Computed values

## chromium iron boride (CrFeB8) in #18
r²SCAN results
calculated band gap: 0.00 eV

## sodium tantalum oxide (NaTaO2) in #194
HSE06 results
calculated band gap: 2.35 eV

## pyrite-type magnesium ditelluride
HSE06 results
calculated band gap: 1.81 eV

## cesium tin hydride (Cs6Sn43H6) in #155
r²SCAN results
calculated band gap: 0.44 eV